DFT (PBEsol) run on Pd3PtGe2Si2 in Pm (remark: doubtful: it includes the strain energy of another functional's geometry) finished: enthalpy of mixing ΔH_mix from the Pmc21 end members Pt2GeSi and Pd2GeSi = -11.77 meV/atom
WC run on PdPtGeSi in Pm (remark: doubtful: it includes the strain energy of another functional's geometry) finished: enthalpy of mixing ΔH_mix from the Pmc21 end members Pt2GeSi and Pd2GeSi = -11.54 meV/atom